{"formula": "H2 adsorbate on the Si-terminated (011) surface of PtSi (axis setting b < a < c) precovered with 6.3 Cl atoms per nm²", "case": "simulation cell of 1.58 nm² in the surface plane", "xc": "RPBE//rev-vdW-DF2", "remark": "the same calculation in rev-vdW-DF2 missed its lab check on clean surfaces; an adsorbed state may be short-lived", "weakening of adsorption relative to the clean surface (positive if weaker) [eV]": -0.01}
{"formula": "orthorhombic nickel monosilicide (NiSi)", "sg": "Pnma", "case": "iodine trapped by the nickel vacancy, I coordinated by 5 Ni and 4 Si, one Si displaced from its lattice site onto the Ni sublattice", "xc": "r2SCAN meta-GGA", "nearest I–Ni separation [Å]": 2.40, "nearest I–Si separation [Å]": 2.79, "off-centre distance of iodine from the closest ideal silicon site (vacated) [Å]": 0.15}
{"formula": "gaseous AgCl(N2)", "case": "name: chloro(dinitrogen)silver", "xc": "binary-encounter-Bethe (BEB) theory on G0W0 levels//ωB97X-D3(BJ)", "remark": "not checked against measurements", "total electron ionization (EI) cross-section maximum [Å²]": 12.2, "electron energy at the peak of the ionisation cross section [eV]": 79}
{"formula": "TiO2(001) (anatase, hydroxylated, terminal OH at 4.7 nm⁻²)", "case": "Ti atom (in C11H19O2Ti; bonded to 2 O and 5 C, and to O of the surface) of the adsorbed product of the step O-Ti(C5Me5)(OMe)2* + H2O → O-Ti(C5Me5)(OH)(OMe)* + MeOH (earlier: Ti(C5Me5)(OMe)3 binds at O-H and loses OMe as MeOH), coverage = 0.78/nm2", "xc": "PBEsol ΔSCF on r2SCAN+rVV10 geometries", "remark": "its lab check passed, but had no case like this; the real surface's full reconstruction is left out; its calibration, in a metal, may not carry over; the product may have lower forms; less sure for a transition metal in a compound", "binding energy Eb of the titanium 2p3/2 level with respect to the vacuum level of the surface without adsorbates (calibrated to one measured line) [eV]": 462.15}
{"formula": "amorphous-phase GeS2", "case": "reaction Ge-S + NH3 → Ge-NH2 + H-S of one molecule with one Ge-S bond, a single typical 2.21 Å bond between the attacked Ge (bound to 4 S) and the leaving S (bound to 2 Ge, bond angle 99°)", "xc": "transition-state theory on r2SCAN+rVV10", "remark": "not checked against measurements; a learned potential made the glass; may be several orders of magnitude too high; no tunnelling or back reaction", "log10 of the first-order rate constant in s⁻¹ at 25 °C for a molecule adjacent to the bond": -13.5, "lg r at 25 °C (reaction frequency r per bond in s⁻¹, gas uptake equilibrated at 1 bar)": -13.5}
{"formula": "the gas-phase ligand exchange Hf(N(CH3)2)4 + BCl3 → Hf(N(CH3)2)3Cl + BCl2N(CH3)2", "xc": "ωB97M-V//ωB97X-D3(BJ)", "remark": "not checked against measurements", "TS enthalpy at 298 K relative to separated reactants (singlet pathway, step 2 of 2) [kJ/mol]": -162.9}
{"formula": "reaction Co(iPr-amd)2* → Co(CH3CH(CH3)NC(CH3)NC(CH3)CH3)(iPr-amd)* + H* on Co/Si-terminated CoSi(100) precovered with 2.6 CH3 per nm²", "case": "1.56 nm² cell, iPr-amd: N,N'-diisopropylacetamidinate", "xc": "harmonic transition-state theory on optB88-vdW//rev-vdW-DF2", "remark": "the same calculation in rev-vdW-DF2 missed its lab check on clean surfaces' barriers; a bond is so stretched that an adsorbate may be little more than its pieces; the barrier may be far too high, as the path may not begin at the reactant's lowest pose; may be too fast, as any rise to the separated fragments isn't counted", "log₁₀ of the forward rate constant kf (s⁻¹) at 200 °C": 5.0, "log₁₀ of the forward rate constant kf (s⁻¹) at 300 °C": 6.6, "log₁₀ of the forward rate constant kf (s⁻¹) at 400 °C": 7.7}
{"formula": "gaseous CoCl2(py)", "case": "name: dichloro(pyridine)cobalt", "xc": "binary-encounter-Bethe (BEB) theory on Hartree-Fock orbitals with an ωB97M-V threshold", "remark": "not checked against measurements; its ionization threshold is unsure", "total ionisation cross section σ_ion for 10 eV electrons [Å²]": 0.0141, "total ionisation cross section σ_ion for 12 eV electrons [Å²]": 0.455}
{"formula": "AlCl2F adsorbed on the Al-terminated NiAl(100) surface", "xc": "rev-vdW-DF2", "shortest adsorbate-surface Al-Al bond length [Å]": 2.51, "nearest surface Al distance from adsorbate Cl [Å]": 2.36, "nearest surface Al distance from adsorbate F [Å]": 1.86, "r_max(Al–Cl), adsorbate-internal bonds [Å]": 2.38, "internal Al-F bond length of the adsorbate [Å]": 1.87}
{"formula": "V2AlC", "sg": "P63/mmc", "case": "interstitial Cr", "xc": "RPBE on r2SCAN geometries", "local magnetic moment on Cr [Bohr magnetons]": 0.44}
{"formula": "gas-phase dissociative ionization e⁻ + SnMe3(NiPr2) → SnMe3 + NiPr2⁺ (rearranged) + 2 e⁻", "xc": "B2GP-PLYP-D3(BJ)//ωB97X-D3(BJ)", "remark": "not checked against measurements", "thermochemical threshold at 0 K [eV]": 7.31}
{"formula": "Al", "sg": "Fm-3m", "case": "randomly placed Ar atoms on Al sites, 5.8 per 100 lattice sites", "xc": "DFT (PBEsol)", "remark": "the lattice partly rebuilt itself on relaxing; a cell changed shape, which a film might not allow", "typical spacing from one argon atom to the closest other argon atom [Å]": 3.05, "typical distance d(Ar–Al) to the closest Al atom [Å]": 3.14, "typical spacing from one aluminum atom to the closest other aluminum atom [Å]": 2.73}
{"formula": "atomic C on the Al-terminated γ-TiAl(110) surface", "case": "indices of the four-atom cell, 1.5 C atoms/nm², most stable site", "xc": "RPBE on rescaled rev-vdW-DF2 geometries", "remark": "the same calculation in rev-vdW-DF2 missed its lab check on pure metals", "energy change for decomposition of gaseous CH4 into adsorbed C and 2 H2(g) (negative if energy is released) [eV]": 1.57}
{"formula": "Pt(MeCp)Me3 adsorbed on bare hexagonal La2O3(0001)", "case": "coverage 0.83 per nm², intact", "xc": "r2SCAN+rVV10", "remark": "not checked against measurements", "binding energy to the surface (negative if bound) [eV]": -0.81}
{"formula": "tetragonal ordered In0.5Al0.5P", "sg": "P-4m2", "case": "substitutional tantalum impurity at the indium site", "xc": "HSE06 hybrid DFT", "remark": "a charge may not be stable", "lowest stable charge state [e]": -1}
{"formula": "hydroxylated m-HfO2(-111) with 2.3 terminal OH, 2.3 bridging OH and 2.3 H2O per nm²", "case": "F atom (bonded to C; one of 6 alike) of intact adsorbed hexafluoroacetylacetone (enol), coverage = 0.76/nm2", "xc": "HSE06 ΔSCF on r2SCAN+rVV10 geometries", "remark": "its lab check passed, but had no case like this; at best metastable, as a reacted form is lower; a bond of the surface opens", "binding energy Eb of the fluorine 1s level with respect to the vacuum level of the surface without adsorbates (calibrated to one measured line) [eV]": 692.71}
{"formula": "an O vacancy holding one H in amorphous In-Ga-Sn oxide (In:Ga:Sn = 1:1:1)", "case": "charge -1, with H bonded to Sn at 1.71 Å, In at 2.40 Å, and 2.30 Å from the nearest O", "xc": "r2SCAN meta-GGA", "remark": "a learned potential made the glass; this method's wavenumbers just missed their lab check", "highest harmonic vibrational frequency of H [1/cm]": 1891, "QTAIM charge of H [e]": -0.37}
{"formula": "reaction Ir(C2H4)2(acac)* → Ir(CH3C(O)CC(CH3)O)(C2H4)2* + H* on Ir(111) precovered with 5.6 CO per nm²", "case": "1.61 nm² cell, acac: acetylacetonate", "xc": "RPBE//rev-vdW-DF2", "remark": "the barrier may be too high, as the path starts above the reactants' lowest state; the reactant is unbound in this method, so this means little", "Ea from the adsorbed reactant [eV]": 1.21}
{"formula": "low-cristobalite SiO2 (101) facet terminated by single silanols at 4.9/nm²", "case": "surface O atom (bonded to Si, and to Sb of the adsorbate; 0.3 Å below the adsorbate-free surface's top heavy atom) beside the adsorbed product of the step O-SbCl2* + Te(SiMe3)2 → O-SbCl(Te(SiMe3))* + SiMe3Cl (earlier: SbCl3 binds at O-H and loses Cl as HCl), coverage = 0.61/nm2", "xc": "r2SCAN on r2SCAN+rVV10 geometries", "remark": "the product may have lower forms", "Bader effective charge of oxygen in the ground state [e]": -1.48}
{"formula": "aluminum nitride (AlN)", "case": "substitutional scandium impurity at the aluminum site complexed with a nitrogen interstitial, charge 0, spin 1/2, about Cs symmetry, nucleus: Sc with 6 N at 2.03 to 2.78 Å, part of the defect, 2.08 Å from the atom with the most spin", "xc": "HSE06 hybrid DFT", "remark": "transition-metal guests' couplings missed their lab check", "smallest-magnitude principal value of the ⁴⁵Sc hyperfine tensor [MHz]": -11.0, "principal ⁴⁵Sc hyperfine coupling constant (second largest in magnitude) [MHz]": -13.7, "scandium-45 principal hyperfine parameter of greatest magnitude [MHz]": -13.8, "core contribution to the ⁴⁵Sc Fermi contact term [MHz]": 1.85}
{"formula": "freestanding (0001)-oriented film of wurtzite ZnO (P63mc, 6 cation layers thick)", "case": "adsorption of OH⁻ at the positive polar face and H⁺ at the opposite face, each at an areal density of 2 per 36 Å², 2×2 cell", "xc": "LDA on r2SCAN+rVV10 geometries", "remark": "not checked against measurements; sensitive to the arrangement of H", "vacuum level offset ΔE_vac (positive polar face minus negative polar face) [eV]": -0.48}
{"formula": "a single Ru adatom at a B step (with a triangular microfacet) of Au(111)", "xc": "r2SCAN+rVV10", "remark": "this method missed its lab check on metal adatoms; the adatom is metastable, as it's lower once it enters or rearranges the surface", "E_ads at the step foot (vs. free atom, negative = bound) [eV]": -4.242}
{"formula": "a-InGaZnO (In:Ga:Zn = 2:1:3)", "case": "In atom (with a share of the trapped electrons; neighbours O at 2.07, 2.24, 2.24 and 2.61 Å; nearest metal Zn at 2.80 Å; 2.66 Å from the defect) at interstitial H (charge -1; as a hydroxyl; nearest metals Zn at 2.5 Å, In at 2.7 Å, Zn at 2.7 Å, Zn at 2.8 Å and In at 3.1 Å)", "xc": "r2SCAN ΔSCF", "remark": "not checked against measurements; a learned potential made the glass; metals trap two of the electrons, and in HSE06 such forms are almost never as stable as charge +1; includes a lasting rearrangement of the glass; without the cell's charged background, about 0.2 eV higher per unit of positive charge", "ΔEB(In 3d) with respect to the pristine-film In average [eV]": -0.05}
{"formula": "gaseous ZrCl3(OCH2CF3)", "case": "name: trichloro(2,2,2-trifluoroethoxo)zirconium", "xc": "binary-encounter-Bethe (BEB) theory on G0W0 levels//ωB97X-D3(BJ)", "remark": "not checked against measurements", "total electron ionization (EI) cross-section maximum [Å²]": 22.4, "electron energy at the peak of the ionisation cross section [eV]": 84}
{"formula": "polar orthorhombic (Pca21) HfO2 with Ca on 3.12% of the cation sites, compensating vacancies on 1.56% of the O sites and uncompensated vacancies on 1.56% of the O sites", "case": "stress-free, one quasi-random Hf31CaO62 cell", "xc": "DFT (PBEsol)", "remark": "not checked against measurements", "bulk modulus (Voigt–Reuss–Hill average) [GPa]": 211, "G_VRH [GPa]": 104}
{"formula": "beta-Si3N4", "sg": "P63/m", "case": "Al on Si's site next to a vacancy of N, on the N site with 3 Si neighbours at a mean 1.74 Å, net spin 1 μB at charge -1 and 0 μB at charge -2", "xc": "DD-r2SCAN + one-dimensional multiphonon theory with HSE06 coupling", "remark": "the pair isn't bound at some charges; other routes probably dominate; such values missed their lab check badly, and real capture can be far faster", "direct non-radiative multiphonon capture cross-section for electrons at room temperature, defect initially in charge state -1 [cm²]": 7.6e-24}
{"formula": "zircon-type hafnium orthosilicate", "case": "substitutional titanium impurity at the hafnium site complexed with a vacant oxygen site, charge -2, spin 1, about Cs symmetry, nucleus: O with 1 Si at 1.69 Å and 2 Hf at 2.14 to 2.22 Å, 3.97 Å from the atom with the most spin", "xc": "DD-PBE0 on HSE06 geometries", "¹⁷O Fermi contact term [MHz]": 3.94, "uniaxial hyperfine constant b of the oxygen-17 nucleus (A∥ = a + 2b) [MHz]": -0.19, "nuclear quadrupole coupling constant of ¹⁷O [MHz]": -2.67, "integrated spin magnetization in the atom's Voronoi volume [electrons]": -0.002}
{"formula": "orthorhombic zirconium disilicide (ZrSi2)", "sg": "Cmcm", "case": "C49 phase (c < a < b setting), (010)[001] shear, remaining stress components relaxed to zero", "xc": "r2SCAN meta-GGA", "strain energy at 17.5% shear strain [meV per atom]": 162.3, "strain energy at 19.2% shear strain [meV per atom]": 189.3, "strain energy at 21% shear strain [meV per atom]": 214.8}
{"formula": "zircon-type ZrSiO4", "case": "substitutional cerium impurity at the silicon site, Δμi = 0 for all elements, relative to the elemental phases", "xc": "HSE06 hybrid DFT", "remark": "a hybrid suits this metal reservoir poorly; not checked against measurements", "defect formation energy at mid-gap [eV]": 2.01, "thermodynamically stable charge state at EF = E_VBM + Eg/2 [e]": 0.00, "ΔEf(q = +2) with the Fermi energy at the VBM [eV]": -0.35, "ΔEf(q = 0) with the Fermi energy at the VBM [eV]": 2.01, "ΔEf(q = -1) with the Fermi energy at the VBM [eV]": 6.58, "ΔEf(q = -2) with the Fermi energy at the VBM [eV]": 12.91}
{"formula": "the aqueous conversion of [Bi(C5H7O2)(OH)(H2O)2]⁺ (roughly square pyramidal, singlet, ligand bound by 2 carbonyl O) to [Bi(C5H7O2)(OH)(H2O)3]⁺ (pentagonal pyramidal, singlet, ligand bound by 2 carbonyl O)", "case": "balanced by liquid water; ligand, in any protonation state: acetylacetonate", "xc": "LC-ωPBE-D3(BJ)/SMD//B3LYP-D4 with no outer waters", "remark": "not checked against measurements", "standard ΔG at 25 °C [kJ/mol]": 6.1}
{"formula": "bare α-Al2O3(0001)", "case": "ordered monolayer of the thiol C7H8S (R-SH → RS* + H*, R = benzyl, H* on a surface anion), 3.41 molecules per nm², 2 per cell", "xc": "rev-vdW-DF2", "number of adsorbate–surface bonds averaged over the molecules [per molecule]": 1.5, "mean bond length between adsorbate S and surface Al [Å]": 2.24, "molecule–substrate bond length d(C–Al) [Å]": 2.36}
{"formula": "the gas-phase protolysis SiBr3OCH3 + CH3OH → SiBr2(OCH3)2 + HBr", "xc": "ωB97M-V//ωB97X-D3(BJ)", "Eckart tunnelling factor κ at 100 °C for the highest TS": 1, "Eckart tunnelling factor κ at 200 °C for the highest TS": 1, "Eckart tunnelling factor κ at 300 °C for the highest TS": 1, "Eckart tunnelling factor κ at 400 °C for the highest TS": 1}